First-principles data

formula; system; functional; O 2p weight in the hole orbital created by vertical ionization [%]; H 1s weight in the hole orbital created by vertical ionization [%]; C 2p weight in the hole orbital created by vertical ionization [%]; RMS radius of the orbital vacated by vertical ionization [Å]
gaseous Y(OEt)3; name: triethoxoyttrium; ωB97M-V//ωB97X-D3(BJ); 75; 15; 8; 2.3